HISS predicts that the (101) surface of CaAu4Ag2 (I4/mmm) (12.8 Å film) has a workfunction of 4.52 eV.